Calculated properties

CdF6FeRb [Imma, No. 74] | r2SCAN | maximum spin magnetic moment on a single atom: 4.260 Bohr magnetons